Calculated properties

formula	space group	system	method	result
K8Sr8PbSn7HCl38F	P1	-	DFT-HSE06	calculated energy gap 3.9 eV
Ti2Co3Si	P63/mmc	(11-23) facet	DFT-r2SCAN	specific surface energy 2.6 J/m²
Zr2RuSb2	F-43m	-	DFT-r2SCAN	magnetization M 0.0 μB/atom
hexagonal WC	-	neutral W vacancy	r2SCAN with the RPA's correction	vacancy formation energy for the most electropositive element with RPA correction 6.90 eV